Simulation summary

[r²SCAN+rVV10] bare amorphous Al2O3, etch step *AlF2 + HF(g) → *AlF2-F + H (on 1 O), where F is shared with Al (HF splitting its H-F bond; once the site has reacted with 2 HF), at a site with one Al that starts bonded to F at 1.67, F at 1.75, O at 1.87, O at 1.89 and O at 1.94 Å, 1.11 nm² cell (remark: not checked against measurements; one patch of a glass that a learned potential made; other bonds change too; the product isn't quite the equation's): energy of the product state with respect to the non-interacting reactants = -0.75 eV
[RPBE] GB diffusion of Pt in the Σ5 (210)[001] symmetric tilt GB of fcc Rh (remark: the same calculation in r2SCAN missed its lab check): E(substitutional Pt) − E(most stable Pt state there) = 0.00 eV, energy difference between the substitutional Pt–vacancy pair on Rh sites and the most stable state of Pt there = 1.03 eV, excess energy of interstitial or interstitialcy Pt over the most favorable Pt state there = 1.10 eV
[HSE06 on r²SCAN geometries] amorphous Ga-Zn oxide (Ga:Zn = 5:1), O atom (bonded to 3 Ga; 2.92 Å from the defect) at an O vacancy with one H 3.9 Å away (charge +1; as H on metal; the missing O was bonded to 3 Ga; the metals nearest to the vacant site are Ga at 1.8 Å, Ga at 2.1 Å, Ga at 2.4 Å, Ga at 2.9 Å and Ga at 3.2 Å) (remark: such values missed their lab check; a learned potential made the glass): nuclear quadrupole coupling constant C_Q of ¹⁷O = 6.77 MHz
[binary-encounter-Bethe (BEB) theory on G0W0 levels//ωB97X-D3(BJ)] gaseous MoCl5(OMe2), name: pentachloro(dimethyl ether)molybdenum (remark: not checked against measurements): total electron-impact ionization cross section at 70 eV = 30.6 Å², total electron-impact ionization cross section at 100 eV = 29.5 Å², total electron-impact ionization cross section at 200 eV = 23.1 Å², total electron-impact ionization cross section at 500 eV = 13.4 Å², total electron-impact ionization cross section at 1000 eV = 8.05 Å²
[optB88-vdW//rev-vdW-DF2] cyclo-CCCHCHCH_ads at the Pt(111) surface (remark: the same calculation in rev-vdW-DF2 missed its lab check): reaction energy of formation from gaseous CH4 and gaseous H2 = 6.36 eV
[DFT (r2SCAN)] cubic nickel monoaluminide in Pm-3m, under a constant hydrostatic pressure of 8 GPa, in tension along [100], other stresses relaxed, stress and strain counted from the hydrostatic state (remark: past the first instability in r2SCAN): lateral strain ε_lat parallel to [010] at 37.5% axial extension = -10.7 %
[PBE0-D3(BJ)//ωB97X-D3(BJ)] gaseous Te(OiPr)2, name: diisopropoxotellurium (remark: not checked against measurements): vertical IP = 7.88 eV, adiabatic ionization energy = 7.49 eV, AEA = 1.24 eV, VDE of the anion = 2.68 eV
[HSE06 ΔSCF on r²SCAN geometries] wurtzite gallium nitride in P63mc, As_N-Zn_Ga pair, charge -1, atom: Zn with 3 N at 2.00 Å and 1 As at 2.26 Å, part of the defect (remark: such values missed their lab check, which had only other elements): Zn 2p XPS chemical shift vs. Zn on the Ga site (q = -1) = 0.16 eV
[DFT (r2SCAN)] amorphous In-Zn mixed oxide with a molar In-to-Zn ratio of 1:2, Zn atom (bonded to 4 O; 2.64 Å from the defect) at interstitial H (charge +1; as a hydroxyl; nearest metals Zn at 2.4 Å, Zn at 2.5 Å, Zn at 2.5 Å, In at 2.6 Å and Zn at 2.6 Å) (remark: such values missed their lab check; a learned potential made the glass): zinc-67 quadrupolar coupling C_Q = 24.4 MHz, η (EFG) = 0.48
[RPBE on r²SCAN geometries] hexagonal zirconium diboride in P6/mmm, K_Zr defect, rich limits set by the pure elements or spontaneous vacancies, ignoring other compounds (remark: not checked against measurements; may not be converged with the cell's size): heat of solution of bulk potassium at the Zr-rich limit = 7.44 eV, heat of solution of bulk potassium at the B-rich limit = 4.45 eV
[ωB97X-D3(BJ)] gas-phase reaction AlF3 + HBr → AlBrF2 + HF: Al-Br distance (new bond, first product) = 2.21 Å, Al–Br Mayer bond order in the first product (new bond) = 1.27, Hirshfeld partial charge on the Al atom of the first product = 0.71 e, new H–F bond length in the second product = 0.93 Å, Mayer's bond order for the new hydrogen-fluorine bond in the second-listed product = 0.97
[r²SCAN ΔSCF on r²SCAN+rVV10 geometries] hydroxylated α-cristobalite SiO2(101) (single silanols, 4.9 OH/nm²), C atom (in a molecule with no bond to the surface; bonded to 2 H, N and C; one of 2 alike) of intact adsorbed ethylenediamine, coverage 0.61 per nm² (remark: not checked against measurements): core-level C 1s binding-energy shift (relative to C bonded to 2 H, N and C in gaseous ethylenediamine) = 0.54 eV, initial-state part of the C 1s shift (relative to C bonded to 2 H, N and C in gaseous ethylenediamine) = 1.23 eV, final-state (screening) part of the C 1s shift (relative to C bonded to 2 H, N and C in gaseous ethylenediamine) = -0.69 eV